Computed values

formula; space group; system; theory; remark; theoretical energy gap [eV]
Sn2SbTaO6; Pmm2, #25; -; HSE06@PBE; -; 1.8
Zn4S3Se; P3m1, #156; -; PBEsol; -; 1.6
Cd2PCl; -; freestanding sheet, uniaxially strained in-plane by +2.4%, normal to a shortest lattice vector, remaining dimensions unchanged; PBE+D3; doubtful: the gap is so narrow that the bands may be crossed or inverted; 0.1
In8As5Sb3; Pm, #6; +3% biaxial strain parallel to (100); PBE; -; 0.0
NiAg; R-3m, #166; at the lattice parameters of NiCu; LDA; -; 0.0
GeSi2N4; P21/m; -; PBE0@PBE; -; 5.7
Al2PAs; P-4m2, #115; -; r2SCAN+D3(BJ); -; 1.6
Mg2ZnO3; P-3m1; +3% biaxial strain in the (0001) plane, other dimensions held; PBEsol; -; 2.7